Crystal	Space group	Functional	Result
double perovskite Sr2AlTaO6	Fm-3m	r²SCAN	average Sr vibrational frequency ω<sub>av</sub> 135 1/cm; average Al vibrational frequency ω<sub>av</sub> 409 1/cm; average Ta vibrational frequency ω<sub>av</sub> 194 1/cm; average O vibrational frequency ω<sub>av</sub> 438 1/cm
silicon(IV) oxide (SiO<sub>2</sub>)	P2<sub>1</sub>/c, no. 14	r²SCAN	average Si vibrational frequency ω<sub>av</sub> 612 1/cm; average O vibrational frequency ω<sub>av</sub> 542 1/cm
Rb<sub>2</sub>NaAlAs<sub>2</sub>	Ibam, no. 72	r²SCAN+rVV10	average Rb vibrational frequency ω<sub>av</sub> 73 1/cm; average Na vibrational frequency ω<sub>av</sub> 177 1/cm; average Al vibrational frequency ω<sub>av</sub> 268 1/cm; average As vibrational frequency ω<sub>av</sub> 135 1/cm
TlMnF<sub>4</sub>	C2/c, no. 15	r²SCAN+U	average Tl vibrational frequency ω<sub>av</sub> 45 1/cm; average Mn vibrational frequency ω<sub>av</sub> 299 1/cm; average F vibrational frequency ω<sub>av</sub> 269 1/cm
YIn<sub>2</sub>AlS<sub>6</sub>	C2/c, no. 15	r²SCAN+rVV10	average Y vibrational frequency ω<sub>av</sub> 132 1/cm; average In vibrational frequency ω<sub>av</sub> 119 1/cm; average Al vibrational frequency ω<sub>av</sub> 324 1/cm; average S vibrational frequency ω<sub>av</sub> 241 1/cm
Rb<sub>2</sub>CoO<sub>3</sub>	Cmce, no. 64	r²SCAN+U	average Rb vibrational frequency ω<sub>av</sub> 85 1/cm; average Co vibrational frequency ω<sub>av</sub> 293 1/cm; average O vibrational frequency ω<sub>av</sub> 358 1/cm
NaBC6H3F5	P21	r²SCAN+rVV10	average Na vibrational frequency ω<sub>av</sub> 163 1/cm; average B vibrational frequency ω<sub>av</sub> 670 1/cm; average C vibrational frequency ω<sub>av</sub> 906 1/cm; average H vibrational frequency ω<sub>av</sub> 1361 1/cm; average F vibrational frequency ω<sub>av</sub> 361 1/cm
BaAgScS<sub>3</sub>	P2<sub>1</sub>/m, no. 11	r²SCAN	average Ag vibrational frequency ω<sub>av</sub> 91 1/cm; average Ba vibrational frequency ω<sub>av</sub> 84 1/cm; average Sc vibrational frequency ω<sub>av</sub> 193 1/cm; average S vibrational frequency ω<sub>av</sub> 218 1/cm
Ag<sub>6</sub>SiF<sub>12</sub>	R-3, no. 148	r²SCAN	average Ag vibrational frequency ω<sub>av</sub> 98 1/cm; average Si vibrational frequency ω<sub>av</sub> 532 1/cm; average F vibrational frequency ω<sub>av</sub> 263 1/cm
ordered Rb<sub>0.5</sub>K<sub>0.5</sub>CaSb	P4mm, no. 99	r²SCAN+rVV10	average Rb vibrational frequency ω<sub>av</sub> 61 1/cm; average K vibrational frequency ω<sub>av</sub> 77 1/cm; average Ca vibrational frequency ω<sub>av</sub> 170 1/cm; average Sb vibrational frequency ω<sub>av</sub> 88 1/cm
InP2S6	R3	r²SCAN+rVV10	average In vibrational frequency ω<sub>av</sub> 100 1/cm; average P vibrational frequency ω<sub>av</sub> 367 1/cm; average S vibrational frequency ω<sub>av</sub> 231 1/cm
MoC<sub>4</sub>O<sub>4</sub>F<sub>6</sub>	P-1, no. 2	r²SCAN+U+rVV10	average Mo vibrational frequency ω<sub>av</sub> 189 1/cm; average C vibrational frequency ω<sub>av</sub> 995 1/cm; average O vibrational frequency ω<sub>av</sub> 530 1/cm; average F vibrational frequency ω<sub>av</sub> 383 1/cm